Simulation summary

| compound | space group | functional | result |
|---|---|---|---|
| Ru4RhNi | No. 156 | PET-OMat-S (machine-learned potential) | arithmetic mean of the Voigt and Reuss shear moduli 135.2 GPa; E_VRH 347.2 GPa; stiffness matrix element C11 469.6 GPa; stiffness matrix element C12 171.4 GPa; stiffness matrix element C13 159.5 GPa; stiffness matrix element C33 492.6 GPa |
| La4Se7S | No. 1 | r2SCAN meta-GGA | formation energy -2.0 eV/atom |